According to optB86b-vdW on r2SCAN geometries, Ti migration by the vacancy mechanism in PtAl2 in Fm-3m (on Al's site, paired with a vacancy of Al) (remark: not checked against measurements; activation energies built on it missed their lab check) has a migration barrier (in all three dimensions) of 1.08 eV and a top of the highest hop in which the guest moves (above the lowest guest-vacancy pair) of 0.97 eV.
At the RPBE//rev-vdW-DF2 level, the reaction dmap* → CH3N(CH3)CH2C(CH3)O* + H* on Ni-terminated δ-Ni2Si(100) (axes b < a < c) precovered with 15.3 Si per nm² (1.05 nm² cell, dmap: 1-dimethylamino-2-propoxide) (remark: not checked against measurements; the surface itself rearranges) shows a reaction energy (each species adsorbed separately) of 0.39 eV.
According to DD-PBE0, O vacancy in amorphous In–Ge–O with a cation ratio In:Ge of 5:1 (averaged over sites) (remark: a learned potential made the glass; not checked against measurements; only 10 of 24 sites gave a value; in r2SCAN it would probably ionise first at most sites; a larger cell would probably lower r2SCAN's barrier at most sites) has a lowest single-hop barrier (charge 0, the vacancy moves) of 1.99 eV.
At the rev-vdW-DF2 level, the band of the Si-O stretch of OH bonded to Si (the lower in wavenumber of 2 such; one mode per cell) at the reacting site after the step O-H* + O-Hf(OH)3* → (O)2Hf(OH)2* + H2O (earlier: HfCl4 binds at O-H and loses Cl as HCl, then H2O replaces the grafted group's Cl with OH, releasing HCl (three times)) on amorphous SiO2 with 4.1 OH per nm² (1.5 nm² cell) (remark: such values missed their lab check in r2SCAN+rVV10; one small patch, and a learned potential made the glass; the product may have lower forms) shows a harmonic wavenumber of 979 cm-1.
According to r²SCAN, oxygen-doped InSb (F-43m) with a dopant concentration of 2.3×10²⁰ atoms/cm³ (1.56% of the antimony replaced) (periodically repeated neutral impurity, at the pure host's r2SCAN+rVV10 lattice constants, SOC not included) (remark: not checked against measurements) has a band velocity relative to the undoped band's (corrected for the array's band folding, conduction band, at the level that one electron per dopant would reach) of 0.96, a spectral weight kept by the unfolded band (conduction band, at the level that one electron per dopant would reach) of 91 %, a share of the band on O (conduction band, at the level that one electron per dopant would reach) of 1.4 % and a share of the band on the replaced atom before doping (conduction band, at the level that one electron per dopant would reach) of 0.7 %.
At the r²SCAN level, a nearest-neighbor Cl_O–C_O pair in alpha-Al₂O₃ in R3̄c (lowest-energy configuration for each charge state) (remark: the supercell may bias an open shell's anisotropy; not checked against measurements) shows a slope of the formation energy with tensile biaxial strain in the (001) plane (charge 0) of -447 meV/%, a slope of the formation energy with tensile strain under uniaxial stress along [100] (charge 0, minimum over orientations) of -169 meV/% and a slope of the formation energy with tensile strain under uniaxial stress along [100] (charge 0, maximum over orientations) of -144 meV/%.
At the r2SCAN+rVV10 level, the ligand transfer F* + SOCl2 → Cl* + SOFCl, which hands Cl to a top Ga atom (originally bonded to 5 F) on GaF3(01-12) at its fivefold site (2.01 nm² cell) shows a zero-point correction to the activation barrier (from the adsorbed state) of -0.02 eV, a zero-point correction to the transition-state energy (relative to the separated reactants) of 0.02 eV and a zero-point correction to the adsorption energy before reaction of 0.04 eV.
According to r²SCAN, an In atom (bonded to 5 O; to 6 O without the defect; 2.25 Å from the defect) at an O vacancy (charge +2; the missing O was bonded to 1 In and 2 Ga; nearest metals In at 2.2 Å, Ga at 2.4 Å, Ga at 2.8 Å, Ga at 2.9 Å and Zn at 3.0 Å) in amorphous In-Ga-Zn oxide (In:Ga:Zn = 1:3:2) (remark: not checked against measurements; a learned potential made the glass; without the cell's charged background, about 0.2 eV higher per unit of positive charge; with the core hole its sign may differ) has an initial-state In 1s binding-energy shift (relative to its element's mean in the defect-free film) of 0.34 eV and an initial-state In 1s binding-energy shift (relative to the same atom without the defect) of 0.30 eV.